Q: What does RPBE give for ScBi2AlO6 (scandium bismuth aluminum oxide) (space group No. 146) (remark: doubtful)?
A: The hole mass (harmonic mean over directions) is 1.758 m_e.

Q: What does DFT-PBEsol give for K2NbBiO6 (potassium niobium bismuth oxide) (space group No. 225) (remark: doubtful)?
A: The hole mass (harmonic mean over directions) is 1.437 m_e.

Q: What does DFT (LDA) give for CaLi2Si2O6 (space group No. 148)?
A: The hole mass (harmonic mean over directions) is 3.594 m_e.

Task: estimate the DFT-PBEsol result for In2GaAlO6 (indium gallium aluminum oxide) (space group No. 187) (at 8 GPa).
Answer: hole mass (harmonic mean over directions) 1.798 m_e

Q: What does GFN1-xTB (tight binding) give for MoSSe (space group Cm) (+1% biaxial strain in the (100) plane) (remark: doubtful: it relaxed to a cell whose proportions differ from the given one's by over 8%)?
A: The hole mass (harmonic mean over directions) is 1.250 m_e, the energy relative to the unstrained cell is 1.980 meV/atom and the mean in-plane stress, positive in tension is 1.637 GPa.

Q: What does DFT (r2SCAN) give for InGa3As3Sb (space group No. 8)?
A: The hole mass (harmonic mean over directions) is 0.064 m_e.

Q: What does PBE+D3(BJ) give for MgZnCl4 (space group C2/m) (+1.2% biaxial strain in the (100) plane) (remark: doubtful)?
A: The hole mass (harmonic mean over directions) is 1.814 m_e.

Task: estimate the DFT (LDA) result for HfSiO4 (space group No. 109).
Answer: hole mass (harmonic mean over directions) 1.743 m_e

Q: What does DFT-PBE give for SnSiSe4 (space group C2) (-4.5% biaxial strain in the (010) plane) (remark: doubtful)?
A: The hole mass (harmonic mean over directions) is 0.913 m_e.

Q: What does DFT-PBEsol give for monoclinic HfO2 (space group No. 14) (-0.5% biaxial strain in the (010) plane) (remark: doubtful)?
A: The hole mass (harmonic mean over directions) is 2.805 m_e.

Q: What does DFT (r2SCAN) give for BaHI (space group No. 129) (+3.38% shear strain between [100] and [001])?
A: The hole mass (harmonic mean over directions) is 0.722 m_e.

Task: estimate the DFT (r2SCAN) result for Cs5LiS6 (cesium lithium sulfide) (space group No. 38) (remark: doubtful).
Answer: hole mass (harmonic mean over directions) 2.741 m_e